At the r2SCAN on HSE06 geometries level, interstitial Li in α-quartz silica (space group P3221) (charge 0, spin 1/2, about C1 symmetry, nucleus: O with 2 Si at 1.60 to 1.76 Å and 1 Li at 1.82 Å, 1.76 Å from the atom with the most spin) (remark: this charge is never the stable one; its structure isn't quite that of the measured centre; in a test radical the isotropic part was over 25% off the all-electron value) shows an isotropic ¹⁷O hyperfine constant A_iso of -179 MHz and an electron–nuclear dipolar coupling constant T for ¹⁷O (A∥ = A_iso + 2T) of -14.2 MHz. At the r2SCAN on HSE06 geometries level, a Hf vacancy defect in monoclinic hafnium oxide (charge -1, spin 1/2, about C1 symmetry, nucleus: O with 1 O at 1.32 Å and 2 Hf at 2.17 to 2.36 Å, 1.32 Å from the atom with the most spin) (remark: the state is in doubt; in a test radical the isotropic part was over 25% off the all-electron value) shows an isotropic ¹⁷O hyperfine constant A_iso of -46.6 MHz and an electron–nuclear dipolar coupling constant T for ¹⁷O (A∥ = A_iso + 2T) of -55.2 MHz.